TaNbC [P-3m1], -1.5% biaxial strain in the (11-20) plane / HSE06 / theoretical band gap 0.00 eV
K2LaLuTe4 [C2/m] / PBEsol / theoretical band gap 1.29 eV